Calculated properties

When C on O's site in monoclinic HfO2 in P21/c (on the O site with 3 Hf neighbours at a mean 2.08 Å, net spin 0 μB at charge +6 and 1 μB at charge +5) is calculated with DFT-HSE06 (remark: it has rearranged away from the named sites; one charge is never the lowest (negative U); an unsure charge correction; such energies were too low in their lab check), the vertical transition energy for radiative electron capture, initial charge state +6 is 1.31 eV and the vertical electron photoionization energy of the defect in charge state +5 is 5.14 eV.